DFT results

compound  space group  observed  theory  remark  E$_{form}$ [eV per atom]
Ru$_2$Pt$_3$  R$\bar{3}$m  -  DFT-r2SCAN  -  -0.02
LuSeO3F  P21/m  -  DFT-r2SCAN  -  -2.54
Sc$_2$N  I4$_1$/amd  -  DFT-PBEsol  -  -1.36
SrRhF$_6$  R$\bar{3}$  -  vdW-DF-cx  doubtful: it includes the strain energy of another functional's geometry  -2.60
K$_2$PbHgCl$_6$  R3  -  DFT-PBEsol  -  -1.36
In2PbBr6  R3  -  vdW-DF3-opt2  -  -1.06
LaIn$_2$BiTe$_2$S$_2$  P2/m  -  PET-OMat-S (machine-learned potential)  -  -0.75
Mn$_2$Fe$_4$Al$_3$In$_3$  I4/mmm  -  DFT-r2SCAN  doubtful: it relaxed to a cell whose proportions differ from the given one's by over 8%  0.04
HfZrLiZn  P4mm  -  DFT-r2SCAN  -  0.07
XeBr$_2$  I4/mmm  -  SevenNet-0+D3(BJ) (machine-learned potential)  doubtful: it relaxed to a cell whose proportions differ from the given one's by over 8%  -0.04
Au$_2$O$_3$  Fdd2  formation enthalpy -3 kcal/mol, or -0.026 eV/atom  DFT (LDA)  -  -0.33
RbFeSe$_2$  C2/c  -  DFT-HSE06  -  -0.97
ZnCdAl$_4$O$_8$  C2/m  -  DFT-PBEsol  -  -2.43
BaSI  Immm  -  rVV10  -  -1.88
SrMgCu$_2$Ge$_2$  P$\bar{3}$m1  -  DFT-HSE06  doubtful: it includes the strain energy of another functional's geometry  -0.34
CaLa$_2$Mg  P4/mmm  -  DFT-HSE06  doubtful: it includes the strain energy of another functional's geometry  -0.04
Nb$_3$Ru$_4$Al  I4/mmm  -  DFT-PBEsol  -  -0.41
Sc$_3$Si  P6$_3$/mmc  -  DFT-r2SCAN  -  -0.42
CdMg$_2$O$_3$  P3m1  -  DFT-r2SCAN  -  -2.24
TiMoRuPt  Pmmm  -  PET-MAD-S 1.6 (machine-learned potential)  -  -0.45
SrPbCd$_2$O$_2$S$_2$  P3m1  -  r2SCAN+rVV10  -  -1.47
Cs3KAg2Sb2  Pm  -  DFT (LDA)  doubtful: it includes the strain energy of another functional's geometry  -0.37
IrCu5  R32  -  optB88-vdW  doubtful: it includes the strain energy of another functional's geometry  0.08
SrCaTi$_2$F$_{10}$  C2  -  DFT-HSE06  -  -3.86